Ag2SiSe3 (space group Cc) | r²SCAN+rVV10 and r²SCAN | maximum squared thickness-shear coupling factor 2.1 % | maximum e31,f 0.25 C m⁻² | energy-harvesting figure of merit FOM_max 0.71 GPa
ordered Bi2Te1.5Se1.5 (space group Cm, no. 8) | r²SCAN+rVV10 and r²SCAN | maximum squared thickness-shear coupling factor 0.3 % | maximum e31,f 0.22 C m⁻² | energy-harvesting figure of merit FOM_max 0.07 GPa
HgAl2S4 (space group I-4, no. 82) | r2SCAN meta-GGA | maximum squared thickness-shear coupling factor 5.1 % | maximum e31,f 0.42 C m⁻² | energy-harvesting figure of merit FOM_max 1.9 GPa
InPS4 (space group I-4) | r2SCAN meta-GGA | maximum squared thickness-shear coupling factor 2.1 % | maximum e31,f 0.31 C m⁻² | energy-harvesting figure of merit FOM_max 1.0 GPa